- surface step Ir(C2H5)(CO)3* + H* → Ir(CO)3* + C2H6* on the (111) face of iridium: optB88-vdW//rev-vdW-DF2 (remark: the same calculation in rev-vdW-DF2 missed its lab check; a ligand is bound by another atom than usual; the barrier may be far too high, as the path may not begin at the reactant's lowest pose; only an estimate, as no saddle converged) activation barrier from the separately adsorbed reactants 1.11 eV
- gas-phase reaction e + SnF → F⁺ + Sn + 2e: CCSD(T)//ωB97X-D3(BJ) (remark: not checked against measurements; an atom's spin-orbit lowering may be too small) thermochemical threshold energy at 0 K 22.22 eV